KLaGeF<sub>6</sub> (P3) by HSE → mean electron mass 1.17 electron masses
CaTlInCl<sub>4</sub> (Cm) by optPBE-vdW → mean electron mass 0.67 electron masses
Li<sub>2</sub>SiSSe<sub>2</sub> (Imm2) by MS0 → mean electron mass 0.45 electron masses
RbKLiAs (P2<sub>1</sub>/m) by rev-vdW-DF2 → mean electron mass 0.14 electron masses
RbPtO6Br (P312) by TASK → mean electron mass 3.68 electron masses
Zn4Hf3SnO12 (P-1) by GGA-PBEsol → mean electron mass 0.30 electron masses
Sr<sub>2</sub>CaMg<sub>6</sub>Sb<sub>6</sub> (P-31m) by GGA-PBEsol → mean electron mass 0.29 electron masses
Li<sub>2</sub>SnGeS<sub>4</sub> (I-42m) by GGA-PBEsol → mean electron mass 0.28 electron masses
RbMgP<sub>3</sub>O<sub>6</sub> (R3) by PBEsol+D3 → mean electron mass 1.34 electron masses
Cs<sub>3</sub>AgBr<sub>2</sub> (I4/mmm) by MS0 → mean electron mass 0.47 electron masses
ScNaTe2 (P-421m) by r²SCAN → mean electron mass 0.69 electron masses
Cu<sub>2</sub>In<sub>2</sub>S<sub>3</sub>Te (C2) by mBJ → mean electron mass 0.14 electron masses